Calculated properties

Compound & Space group & Method & Atomic volume [Å³/atom] \\
\hline
LaPt2Al2 & P4/nmm & DFT (PBEsol) & 19 \\
Pd$_{8}$Fe$_{3}$ & No. 12 & r2SCAN meta-GGA & 14 \\
NbS2 & P63/mmc & r2SCAN+rVV10 & 19 \\
TaAu$_{4}$SrBa$_{8}$O$_{16}$ & No. 1 & r2SCAN meta-GGA & 18 \\
Al$_{3}$La$_{9}$N$_{2}$ & No. 164 & r2SCAN meta-GGA & 28 \\
Zr4RhAg & P4/mmm & r2SCAN meta-GGA & 20 \\
ReHgO$_{4}$ & No. 14 & r2SCAN+rVV10 & 16 \\
Sn$_{4}$CdPb$_{11}$Te$_{16}$ & No. 8 & HSEsol & 32 \\